Computed values

r²SCAN predicts that NaBrF2 in I-42d has a computed band gap of 2.82 eV.
HSE06 gives RbTlTe2 in I-4 a computed band gap of 0.73 eV.
r2SCAN+U predicts that MnCrVO6 in P4_2nm has a computed band gap of 0.47 eV.
HSE06 predicts that Hf2TiO6 in Pca2_1 (non-spin-polarized) has a computed band gap of 4.48 eV.
r²SCAN gives U3Co2Si7 in Cmmm a computed band gap of 0.00 eV.
HSE06 predicts that TiGeSiO6 in Cc has a computed band gap of 6.22 eV.
r²SCAN gives Gd2LuAu2 in P4/mbm a computed band gap of 0.00 eV.
DD-r2SCANH with spin-orbit coupling gives Na3Au2O4F in C2/m a computed band gap of 4.27 eV.
HSE06 predicts that CsLiTl2F6 in F-43m has a computed band gap of 4.54 eV.
r²SCAN gives Rb4BeP2 in R-3m a computed band gap of 1.31 eV.
HSE06 gives LaPS in Pnma a computed band gap of 0.76 eV.
r2SCAN+U gives Rb10Li4Fe5O20 in Cmc2_1 a computed band gap of 0.83 eV.